Crystal, Symmetry, Theory, Result
Ni₃PdSc₄, R-3m, DFT (r2SCAN), cell parameter a 4.507 Å; cell length c 22.09 Å
AuRb₂Cl, R-3m, hybrid DFT (HSE06), cell parameter a 4.836 Å; cell length c 24.24 Å; crystal density 4.093 g/cm3; average nearest-neighbour interatomic distance 3.405 Å; minimum distance between any two atoms 3.362 Å